Relaxed structures from a DFT study of an N vacancy near the interface of Si3N4 on the polar faces of GaN

They can include metastable forms and reference structures, such as a clean host or a free molecule. Learned potentials proposed many of the starting structures, and made any amorphous part.

A periodic cell (Ga150H42N291Si100, charge +3), relaxed in HSE06:
583
Lattice="11.0371 11.4701 0 -11.9201 11.4701 0 -0.2932 -0.2245 23.9293" pbc="T T T"
H -4.239 10.306 0.018
H 7.226 10.307 0.018
N -1.76 12.708 0.44
N 9.707 12.694 0.428
N 0.026 6.651 0.526
N -0.414 18.1 0.536
N -2.313 4.41 0.668
N -2.736 15.877 0.679
N 5.682 16.456 0.75
N 2.166 8.869 0.828
N -0.942 9.651 0.78
N -7.173 11.088 0.774
N 4.303 11.095 0.772
N -4.922 13.438 0.824
N 6.548 13.441 0.824
N -8.075 14.182 0.83
N 3.396 14.187 0.829
N 0.319 15.039 0.828
N -5.788 16.457 0.757
N 1.727 20.322 0.831
N -1.384 21.104 0.785
N 0.756 3.574 0.862
N 3.065 5.806 0.901
N -3.179 7.365 0.92
N -6.215 8.081 0.892
N 5.266 8.09 0.893
N -10.221 11.882 0.876
N 1.243 11.911 0.858
N 2.611 17.245 0.881
N -3.616 18.829 0.923
N -4.062 10.406 1.006
N 7.41 10.407 1.005
Ga -3.171 13.974 1.237
Ga 8.29 13.971 1.226
Ga 0.388 1.633 1.268
Ga -0.569 4.934 1.332
Ga 1.774 7.054 1.348
Ga -1.359 7.866 1.331
Ga -2.252 10.986 1.304
Ga 9.22 10.96 1.3
Ga -1.785 19.302 1.339
Ga 2.629 4.1 1.389
Ga -3.653 5.573 1.436
Ga 4.777 6.278 1.403
Ga 0.838 10.195 1.382
Ga -5.389 11.741 1.439
Ga 6.078 11.743 1.438
Ga -8.527 12.365 1.439
Ga 2.934 12.379 1.442
Ga -0.041 13.159 1.35
Ga -6.215 14.651 1.395
Ga 5.239 14.65 1.393
Ga -0.967 16.346 1.405
Ga -4.068 17.032 1.446
Ga 4.306 17.735 1.401
Ga 1.334 18.493 1.355
Ga 0.398 21.627 1.385
Ga 7.003 8.617 1.548
Ga -7.561 9.336 1.485
Ga 3.917 9.351 1.483
Ga 2.136 15.551 1.455
Ga -4.486 8.623 1.552
N 0.344 1.72 3.325
N -2.678 2.507 3.268
N -0.539 4.861 3.295
N 1.688 7.096 3.35
N -1.378 7.854 3.304
N -2.263 10.944 3.291
N 9.218 10.937 3.294
N -0.089 13.216 3.332
N -3.123 13.979 3.264
N -0.955 16.305 3.33
N 1.246 18.56 3.347
N -1.816 19.317 3.308
N 2.568 4.008 3.411
N -3.609 5.555 3.368
N 4.816 6.32 3.385
N -7.571 9.367 3.408
N 3.907 9.368 3.407
N 0.812 10.126 3.36
N -5.391 11.667 3.399
N 6.089 11.667 3.398
N -8.446 12.421 3.406
N 3.033 12.421 3.398
N -6.273 14.737 3.368
N 5.209 14.734 3.362
N 2.126 15.471 3.401
N -4.047 17.021 3.373
N 4.371 17.792 3.377
N 0.37 21.59 3.367
Ga 0.778 3.519 3.477
N -4.479 8.617 3.46
N 7.003 8.613 3.456
Ga -2.295 4.27 3.944
Ga 3.028 5.83 3.944
Ga -4.899 13.465 3.935
Ga 6.557 13.467 3.942
Ga -0.055 6.631 3.982
Ga -3.136 7.343 4.002
Ga -6.251 8.082 4.05
Ga 5.231 8.096 4.042
Ga 2.122 8.88 4.015
Ga -0.952 9.665 3.961
Ga -4.022 10.431 3.999
Ga 7.445 10.426 3.991
Ga 4.338 11.165 4.049
Ga -10.226 11.906 3.953
Ga 1.239 11.931 3.974
Ga -1.828 12.713 3.983
Ga 9.627 12.698 3.969
Ga -8.008 14.194 4.006
Ga 3.453 14.206 4.019
Ga 0.359 14.982 3.99
Ga -2.706 15.739 3.973
Ga -5.81 16.504 4.01
Ga 5.646 16.501 4.002
Ga 2.579 17.273 3.966
Ga -0.495 18.067 4.009
Ga -3.569 18.804 4.008
Ga 1.685 20.319 4.01
Ga -1.395 21.107 3.967
Ga -7.127 11.15 4.051
N -2.265 4.263 5.912
N 3.021 5.816 5.932
N -0.056 6.596 5.941
N -0.947 9.663 5.925
N 7.441 10.414 5.948
N -10.218 11.922 5.949
N -1.823 12.695 5.949
N -4.899 13.444 5.916
N 6.573 13.459 5.923
N 0.367 14.98 5.947
N -2.706 15.745 5.927
N 5.66 16.497 5.948
N 2.58 17.27 5.936
N -1.392 21.118 5.936
N -1.389 1.226 5.95
N -3.13 7.339 5.952
N -6.249 8.092 5.986
N 5.227 8.112 5.98
N -9.335 8.86 5.961
N 2.129 8.872 5.967
N -4.022 10.411 5.954
N -7.137 11.16 5.999
N 4.341 11.162 5.994
N 1.248 11.928 5.952
N -8.009 14.198 5.97
N 3.461 14.211 5.971
N -5.807 16.502 5.959
N -0.509 18.052 5.958
N -3.58 18.816 5.953
Ga -3.658 5.575 6.564
Ga 4.838 6.344 6.601
Ga 1.721 7.108 6.613
Ga -1.402 7.943 6.606
Ga -4.481 8.631 6.577
Ga 7.006 8.623 6.578
Ga -7.575 9.362 6.615
Ga 3.893 9.384 6.614
Ga 0.812 10.164 6.62
Ga -2.266 10.926 6.611
Ga 9.176 10.855 6.619
Ga -5.352 11.671 6.6
Ga 6.107 11.681 6.6
Ga -8.455 12.416 6.647
Ga 3.001 12.439 6.62
Ga -0.058 13.204 6.62
Ga -3.141 13.963 6.582
Ga 8.301 13.954 6.606
Ga -6.174 14.701 6.594
Ga 5.221 14.708 6.59
Ga 2.133 15.49 6.595
Ga -0.938 16.255 6.589
Ga -4.022 17.023 6.564
Ga 4.328 17.77 6.597
Ga 1.271 18.535 6.592
Ga -1.818 19.332 6.603
Ga 0.38 21.546 6.624
Ga 2.967 4.135 6.741
Ga -0.781 5.063 6.71
Ga 0.289 1.339 6.774
N -2.72 2.492 8.543
N -0.486 4.787 8.535
N -3.592 5.558 8.493
N -6.689 6.285 8.54
N 4.785 6.284 8.54
N 1.719 7.086 8.54
N -1.367 7.898 8.545
N -4.479 8.623 8.518
N 6.996 8.625 8.517
N -7.586 9.352 8.55
N 3.893 9.353 8.548
N -3.163 13.966 8.532
N -6.257 14.703 8.537
N 5.226 14.705 8.538
N -0.929 16.259 8.538
N -4.043 17.033 8.498
N 1.275 18.554 8.53
N -1.812 19.374 8.549
N 0.384 1.712 8.614
N 2.588 4.017 8.57
N -10.663 10.145 8.586
N 0.815 10.145 8.587
N -2.264 10.906 8.568
N 9.215 10.907 8.57
N -5.371 11.662 8.558
N 6.108 11.662 8.558
N -8.474 12.43 8.586
N 3.005 12.433 8.573
N -0.053 13.197 8.59
N 2.136 15.487 8.552
Ga -3.148 7.355 9.131
Ga -6.243 8.075 9.147
Ga -2.712 15.768 9.131
Ga -0.495 18.064 9.143
Ga -3.585 18.82 9.127
Ga -1.434 1.212 9.241
Ga 0.837 3.508 9.247
Ga -2.308 4.283 9.166
Ga -5.362 5.012 9.166
Ga 3.022 5.836 9.243
Ga -0.042 6.635 9.176
Ga 5.236 8.088 9.152
Ga -9.338 8.842 9.231
Ga 2.137 8.876 9.234
Ga -4.032 10.395 9.197
Ga 7.433 10.391 9.204
Ga -7.145 11.124 9.191
Ga 4.316 11.142 9.183
Ga -1.831 12.698 9.197
Ga -4.916 13.442 9.198
Ga 6.532 13.443 9.2
Ga 3.45 14.218 9.219
Ga 0.392 14.983 9.242
Ga -5.784 16.484 9.17
Ga 2.571 17.263 9.203
Ga -0.932 9.691 9.298
Ga -10.183 11.873 9.329
Ga 1.264 11.915 9.283
Ga -7.992 14.187 9.262
Ga -1.376 21.136 9.302
N -3.132 7.369 11.037
N -3.578 18.842 11.035
N -2.275 4.333 11.064
N -5.332 4.977 11.108
N -0.058 6.627 11.071
N -6.23 8.04 11.077
N 5.244 8.039 11.079
N -7.198 11.085 11.12
N 4.281 11.084 11.113
N -1.858 12.708 11.132
N -2.721 15.806 11.05
N -5.779 16.446 11.111
N 2.566 17.269 11.143
N -0.501 18.1 11.057
N -1.418 1.236 11.154
N 0.832 3.525 11.212
N 3.007 5.799 11.16
N -9.332 8.828 11.179
N 2.147 8.827 11.181
N -4.049 10.39 11.161
N 7.43 10.39 11.163
N -4.927 13.429 11.156
N 6.552 13.428 11.157
N -8.021 14.218 11.188
N 3.457 14.222 11.168
N 0.389 14.995 11.233
N -0.926 9.737 11.318
N -10.204 11.886 11.271
N 1.274 11.89 11.255
N -1.368 21.208 11.322
Ga -2.714 2.557 11.722
Ga -0.517 4.863 11.676
Ga -3.613 5.622 11.733
Ga -6.681 6.244 11.713
Ga 4.808 6.246 11.725
Ga -1.392 7.898 11.747
Ga -4.481 8.582 11.712
Ga 6.999 8.578 11.714
Ga -5.441 11.625 11.729
Ga 6.032 11.622 11.727
Ga -3.141 14.032 11.703
Ga -0.957 16.332 11.659
Ga -4.043 17.087 11.723
Ga -1.83 19.355 11.74
Ga 1.677 7.055 11.839
Ga -7.546 9.269 11.761
Ga 3.933 9.277 11.763
Ga -0.087 13.179 11.847
Ga -6.243 14.682 11.8
Ga 5.22 14.681 11.788
Ga 1.233 18.513 11.822
Ga 0.355 1.705 11.855
Ga 2.611 4.047 11.941
Ga -2.353 11.002 11.879
Ga 9.123 10.987 11.899
Ga -8.429 12.415 11.89
Ga 3.044 12.428 11.864
Ga 2.164 15.518 11.928
Ga -10.551 10.084 12.03
Ga 0.931 10.104 12.019
H 0.232 1.533 13.394
H 3.28 12.571 13.443
H -0.228 12.979 13.387
H -8.231 12.565 13.46
N -2.974 14.416 13.55
N -2.527 2.946 13.559
N -0.676 5.188 13.594
N -3.389 5.765 13.637
N -6.456 6.085 13.602
N 5.016 6.087 13.611
N -1.483 7.805 13.634
N -4.494 8.265 13.594
N 6.981 8.266 13.596
N -5.809 11.491 13.56
N 5.67 11.481 13.556
N -1.122 16.662 13.587
N -3.835 17.235 13.632
N -1.928 19.278 13.63
N 1.399 7.125 13.747
N -7.42 8.668 13.742
N 4.058 8.67 13.744
N 0.954 18.598 13.738
N 2.949 4.27 13.807
N 2.511 15.744 13.799
N -2.888 11.463 13.937
N 8.592 11.459 13.941
N -6.339 14.594 13.881
N 5.139 14.591 13.873
H -0.013 4.526 14.029
N -9.913 9.809 13.958
N 1.565 9.808 13.957
H -0.457 15.999 14.013
Si -2.32 4.566 14.093
H -7.213 9.598 14.134
H 4.266 9.601 14.134
H 6.107 14.847 14.095
H -5.371 14.853 14.102
Si -2.762 16.036 14.083
Si -3.078 7.408 14.159
Si -5.982 7.594 14.198
Si 5.495 7.598 14.204
Si -3.521 18.876 14.156
Si -0.219 6.829 14.275
Si -0.663 18.298 14.268
Si -7.367 16.108 14.373
Si 4.111 16.107 14.365
H 0.462 2.648 14.48
Si 2.383 8.334 14.491
H -2.15 10.971 14.491
H 9.329 10.967 14.499
H 0.019 14.119 14.467
Si 1.94 19.799 14.485
Si -4.511 11.176 14.628
Si 6.964 11.173 14.628
Si -6.289 12.808 14.612
Si 5.175 12.803 14.598
Si -3.069 13.185 14.718
Si 8.405 13.182 14.726
N 0.559 3.398 15.165
N 0.117 14.867 15.155
Si 2.18 3.906 15.285
Si -10.576 10.594 15.257
Si 0.9 10.594 15.254
N -4.643 12.84 15.299
N 6.829 12.838 15.293
Si 1.738 15.378 15.273
N -10.389 12.271 15.51
N 1.087 12.27 15.506
N -0.802 10.644 15.675
N -2.71 15.786 15.746
N -1.24 22.115 15.675
N -2.267 4.318 15.755
N 2.932 14.209 15.845
N -1.365 1.832 15.911
N -5.784 7.641 15.905
N 5.693 7.641 15.91
N -3.01 7.849 15.86
N -4.887 10.168 15.926
N 6.59 10.166 15.928
N -7.252 11.938 15.91
N 4.223 11.933 15.904
N -1.807 13.304 15.907
N -8.546 14.209 15.853
N -3.454 19.318 15.858
N -0.391 6.777 16.018
N -0.833 18.249 16.014
N -7.217 16.297 16.099
N 4.262 16.298 16.091
Si -0.858 3.455 16.184
N -8.671 8.038 16.169
N 2.807 8.037 16.173
Si -1.297 14.927 16.174
Si -0.088 0.799 16.286
Si -0.531 12.27 16.283
Si -8.891 12.647 16.285
Si 2.585 12.647 16.279
H -2.434 5.1 16.372
N 1.951 5.251 16.409
Si -4.441 8.581 16.44
Si 7.038 8.58 16.442
H -2.876 16.569 16.363
N 1.509 16.722 16.401
Si -1.673 7.577 16.902
Si -7.1 7.924 16.901
Si 4.378 7.925 16.906
N -10.187 10.021 16.892
N 1.289 10.021 16.89
Si -6.201 10.86 16.922
Si 5.274 10.861 16.92
Si -2.116 19.044 16.898
Si -7.385 14.807 16.995
Si 4.093 14.807 16.986
H -5.5 13.522 17.077
H 5.976 13.52 17.072
Si 3.444 5.39 17.213
Si 0.494 5.746 17.16
Si 3.002 16.86 17.205
Si 0.052 17.216 17.155
Si -0.362 10.191 17.295
Si -0.802 21.66 17.295
N -7.231 9.573 17.522
N 4.246 9.574 17.523
N -0.405 4.21 17.623
Si -8.965 9.16 17.598
Si 2.513 9.163 17.598
N -0.848 15.681 17.615
N -6.231 13.82 17.727
N 5.246 13.82 17.72
H -4.667 6.045 17.842
H -5.112 17.518 17.849
N -1.173 8.908 17.937
N -9.327 12.823 17.931
N 2.148 12.824 17.922
N -1.618 20.378 17.933
N -0.137 0.307 18.002
N -0.581 11.777 18.002
N -2.076 6.425 18.092
N 4.061 6.696 18.107
N -2.52 17.896 18.091
N 3.621 18.166 18.101
N 3.499 3.999 18.213
N -4.394 8.763 18.152
N 7.083 8.762 18.154
N -5.071 11.583 18.174
N 6.402 11.585 18.173
N 3.058 15.471 18.204
H -9.874 12.082 18.339
H 1.598 12.084 18.331
N 0.604 6.743 18.59
N 0.162 18.215 18.586
H -3.168 13.609 18.656
H 8.296 13.615 18.693
Si -3.548 5.989 18.797
Si -3.99 17.459 18.8
Si -4.106 10.355 18.877
Si 7.367 10.356 18.875
Si -9.246 14.195 18.945
Si 2.233 14.195 18.936
N -1.824 2.206 19.123
Si -1.413 3.888 19.057
N -2.266 13.675 19.117
Si -1.855 15.357 19.051
Si -6.008 12.738 19.154
Si 5.458 12.741 19.151
N -3.119 4.425 19.342
N -9.367 8.844 19.331
N 2.112 8.845 19.332
N -3.562 15.893 19.341
Si -1.113 0.678 19.409
Si -0.91 6.512 19.376
Si -1.552 12.151 19.414
Si -1.352 17.979 19.374
N -2.498 10.668 19.497
N 8.978 10.669 19.493
Si -1.367 9.295 19.636
Si -1.812 20.763 19.632
Si -4.978 8.12 19.714
Si 6.503 8.119 19.716
Si 4.278 6.275 19.827
Si 3.833 17.744 19.82
Si 1.607 7.264 19.93
Si 1.163 18.733 19.933
N 1.302 3.028 19.977
N -6.938 11.399 19.954
N 4.539 11.394 19.954
N 0.865 14.498 19.967
N -0.544 4.978 20.086
N -8.114 13.761 20.138
N 3.38 13.754 20.112
N -0.987 16.445 20.078
N -3.982 6.856 20.248
N -6.492 16.371 20.186
N 4.986 16.37 20.177
N 2.564 5.858 20.275
N -1.582 7.772 20.319
N -6.583 7.922 20.268
N 4.896 7.921 20.272
N -4.836 9.748 20.315
N 6.64 9.748 20.315
N 2.123 17.329 20.269
N -4.422 18.326 20.252
N -2.023 19.241 20.317
Si -4.374 4.042 20.425
N -5.524 13.945 20.367
N 5.958 13.944 20.363
Si -4.808 15.51 20.434
N -9.781 11.786 20.51
N 1.7 11.786 20.501
Si 1.133 4.659 20.611
N -0.024 9.884 20.59
Si -9.761 10.058 20.571
Si 1.72 10.061 20.573
Si 0.689 16.127 20.607
N -0.468 21.357 20.581
Si -6.693 9.732 20.796
Si 4.784 9.734 20.797
Si -8.146 12.193 20.797
Si 3.333 12.196 20.794
Si -7.022 14.83 20.755
Si 4.454 14.828 20.75
Si 0.692 13.069 21.047
N -0.489 0.934 21.135
Si 1.131 1.598 21.052
H -0.381 10.698 21.104
N -0.927 12.403 21.134
H -0.827 22.164 21.101
Si -2.792 7.374 21.462
N 0.697 7.363 21.545
H 0.155 8.226 21.493
Si -3.228 18.842 21.466
N 0.255 18.832 21.547
H -0.294 19.689 21.493
N -8.336 9.884 21.666
N 3.141 9.882 21.669
Si -4.213 10.087 21.91
Si 7.262 10.085 21.909
N -3.547 11.744 22.148
N 7.923 11.751 22.136
N -4.122 4.299 22.166
N -4.556 15.769 22.174
N 0.776 4.83 22.332
N -3.281 8.735 22.329
N 8.204 8.742 22.328
N 0.335 16.298 22.319
N -1.937 6.024 22.358
N -5.944 10.141 22.4
N 5.534 10.143 22.402
H 7.111 12.305 22.421
N -7.402 15.1 22.417
N 4.071 15.1 22.408
N -2.376 17.496 22.361
Si -1.679 1.254 22.47
N -1.358 3.031 22.532
H -4.355 12.295 22.454
N -7.847 12.399 22.477
N 3.633 12.406 22.471
Si -2.111 12.727 22.489
N 1.232 13.768 22.535
N -1.799 14.501 22.521
N 1.665 2.293 22.555
H -5.993 6.123 22.556
H 5.486 6.122 22.566
Si -0.173 6.239 22.615
Si -0.609 17.702 22.631
Si -2.521 4.399 22.813
Si -2.948 15.865 22.829
Si -7.423 10.817 22.946
Si 4.053 10.827 22.945
Si -6.13 16.193 22.927
Si 5.335 16.193 22.922
Si 0.372 3.352 23.037
Si -8.486 13.868 23.028
Si 2.981 13.873 23.034
Si -0.063 14.821 23.032
H 1.93 8.651 23.737
H -1.304 9.412 23.69
H 1.488 20.098 23.74
H -1.748 20.858 23.695
H -3.526 7.311 23.84
H -6.467 7.914 23.803
H 5.014 7.923 23.804
H -3.955 18.765 23.842
